DFT results

1. MgCdS2 [P3m1], (11-20) surface, 6.2 Å film: revPBE+D3 electron affinity (EA) 3.56 eV
2. (10-11) 3R-CaSi2 surface, 19.4 Å film: DFT-PBEsol mean nearest-neighbour distance 2.589 Å, separation of the film's two opposite outermost atomic planes 17.00 Å, smallest interatomic separation 2.352 Å
3. osbornite (TiN), (110) surface plane, 10.3 Å film: DFT-PBEsol DOS near EF (about ±0.2 eV) 0.438 states/eV per atom
4. GeSi5N8 [No. 82], neutral Si vacancy (site 2 of 2), 28-atom cell: SCAN net μ_spin per cell 4 μB, maximum spin magnetic moment on a single atom 0.261 μB
5. GaAlN2 [Pmn21], (100) surface, 7.9 Å film: DFT-PBE specific surface energy 1.94 J/m^2
6. GeSiCSn [R3m], (11-20) surface, 7.4 Å film: DFT (LDA) (remark: doubtful: it includes the strain energy of another functional's geometry) specific surface energy 1.29 J/m^2
7. (010) GeSiO4 surface [No. 7], 7.1 Å film: SevenNet-0 (machine-learned potential) specific surface energy 1.42 J/m^2
8. SnSiGe4N8 [No. 6]: RPBE (remark: doubtful: it includes the strain energy of another functional's geometry) ΔHf 0.13 eV per atom
9. Nb2S3Te [No. 156], neutral Te on the S site (site 3 of 3), 24-atom cell, from the pure elements: PBE+D3(BJ) defect formation energy 1.20 eV
10. TiVTe4 [No. 10], 2D sheet, 2 layers: PBE+D3(BJ) vacuum work function 4.78 eV
11. ZrTiO4 [I41/a]: DFT-r2SCAN (remark: doubtful: the cell and its end members may not have kept one structure) mixing energy relative to ZrO2 and TiO2 in the P42/nmc structure -61.41 meV/atom
12. Fe2SSe [P4mm], sheet, 2 layers: DFT (LDA) (remark: doubtful) DOS near EF (about ±0.2 eV) 0.624 states/eV per atom